With DFT-r2SCAN, we obtain for Ge-for-Rh substitution at the Σ5 (310)[001] symmetric tilt grain boundary in RhAl of CsCl type (solute at the most compressed Rh site of the GB, 1 atom per 0.84 nm²) (remark: not checked against measurements) a segregation energy from a substitutional site in bulk RhAl (negative if bound) of -0.51 eV.